First-principles data

compound, symmetry, functional, onset of direct absorption at 1 per μm [eV], computed onset above band gap [eV], onset of direct absorption at 10 per μm [eV], direct absorption at 589 nm [per μm], efficiency of an ideal solar cell 0.5 μm thick by direct absorption [%]
BaSr3Mn4O12, P-6m2, r2SCAN+U shifted to the HSE06 gap, 3.72, 0.23, 3.88, 0.00, 0.6
CdC4O4·2H2O, P21/c, r2SCAN+rVV10 shifted to the HSE06 gap, 4.29, 0.18, 4.46, 0.00, 0.0
Ba3ThZr2O9, P-3m1, r2SCAN shifted to the HSE06 gap, 5.44, 0.43, 6.18, 0.00, 0.0
C14H14ClN, P-1, r2SCAN+rVV10 shifted to the HSE06 gap, 3.93, 0.12, 3.95, 0.00, 0.1
Rb3HgCl5, I4/mcm, r2SCAN+rVV10 shifted to the HSE06 gap, 4.00, 0.09, 4.49, 0.00, 0.0
LiTaO3, R3m, r2SCAN shifted to the HSE06 gap, 5.60, 1.01, 5.68, 0.00, 0.0
PbN2Br2, C2/m, r2SCAN shifted to the HSE06 gap with spin–orbit coupling, 3.42, 0.33, 3.64, 0.00, 1.4
Ge3(PO4)F3, R3, r2SCAN shifted to the HSE06 gap, 5.72, 0.14, 5.77, 0.00, 0.0